Computed values

monoclinic AlNbO4 [C2/m], +2% biaxial strain in the (001) plane by revPBE0 -> theoretical band gap 5.86 eV
PtPd3Mn4 [I4/mmm] by DFT-LDA -> density of states within about 0.4 eV of the Fermi level 0.532 states/eV per atom, largest spin moment on one atom 3.624 μB
LiMn<sub>3</sub>S<sub>4</sub>F<sub>2</sub> [#164], +2% strain applied along the [11-20] axis by DFT-LDA -> net moment 1.19 μB/atom
InAl2P2N [I-4m2] by DFT-LDA (remark: without LO-TO splitting) -> top optical phonon 490 cm-1
Cs2KCdF6 [C2/m] by SevenNet-0 (machine-learned potential) -> volume 21.7 Å³/atom
VMnGa [#107] by r²SCAN -> lowest optical phonon at the zone centre (negative if imaginary) 195.2 cm⁻¹
K2CdSiS3Te [Cm], on the lattice of Ag2CdSiS3Te by r2SCAN+SOC -> theoretical band gap 1.67 eV
MgSi [#63] by HSE -> density of states within about 0.2 eV of the Fermi level 0.311 states/eV per atom, mean Fermi velocity 7.993 10⁵ m/s
BaZn4GeSi2 [P4/mmm] by SG4 -> density of states within about 0.2 eV of the Fermi level 0.215 states/eV per atom
NaSnCl<sub>3</sub> [#36] by r²SCAN -> theoretical smallest direct gap 3.086 eV
Hg<sub>3</sub>SeTe<sub>2</sub> [#25] by GGA-PBEsol -> volume 32.5 Å³/atom
Mg3BN3 [P63/m] by DFT-LDA -> lowest optical phonon at the zone centre (negative if imaginary) 239.5 cm⁻¹, mean electronic relative permittivity 5.218, long-wavelength refractive index (mean over directions) 2.284, birefringence (extraordinary less ordinary index) -0.265
BeZn<sub>4</sub>Se<sub>3</sub>Te<sub>2</sub> [#44], -0.5% strain applied along the [010] axis by PET-OMat-S (machine-learned potential) -> energy relative to the unstrained cell 0.136 meV/atom, uniaxial stress, positive in tension -0.367 GPa
rhombohedral Al$_{2}$GaInN$_{4}$ [R$\bar{3}$m], at 20 GPa by PET-OMAD-S (machine-learned potential) -> mean lattice thermal conductivity at 300 K 18.91 W/(m K), lattice thermal conductivity across the c axis at 300 K 21.77 W/(m K), lattice thermal conductivity along the c axis at 300 K 13.18 W/(m K), mean lattice thermal conductivity at 300 K with a single isotope of each element 19.02 W/(m K)
Mo<sub>2</sub>SnC [#187] by r²SCAN -> resistivity times mean free path, ρλ (in the basal plane) 6.898 10⁻¹⁶ Ω m², resistivity times mean free path, ρλ (along c) 14.04 10⁻¹⁶ Ω m²
TiMnCoSn [#216], under biaxial strain of +1.5% in the (001) plane by GGA-PBEsol (remark: without LO-TO splitting) -> top optical phonon 265 cm-1
V<sub>2</sub>TiSiC<sub>4</sub> [#156] by GGA-PBEsol -> lowest optical phonon at the zone centre (negative if imaginary) 94.41 cm⁻¹
TlScF<sub>6</sub> [#148], +2.4% strain applied along the [0001] axis by GGA-PBEsol -> energy relative to the unstrained cell 0.825 meV/atom, uniaxial stress, positive in tension 0.746 GPa
IrPt<sub>4</sub> [#87] by SCAN -> density of states within about 0.2 eV of the Fermi level 1.332 states/eV per atom
Nb6CN5 [P-6m2] by r²SCAN -> theoretical band gap 0.00 eV
Cd<sub>2</sub>HgZnTe<sub>4</sub> [#156] by PET-MAD-S 1.6+D3(BJ) (machine-learned potential) (remark: without LO-TO splitting) -> top optical phonon 188 cm-1
MgAl<sub>2</sub>TiO<sub>6</sub> [#146] by r²SCAN -> hole mass (harmonic mean over directions) 1.873 m_e
BaCaLaNbO6 [Cm] by GGA-PBEsol -> highest zone-centre vibration of the computed cell 743.1 cm⁻¹
Ga6As5N [P31m] by r2SCAN+rVV10 -> energy of formation -0.39 eV/atom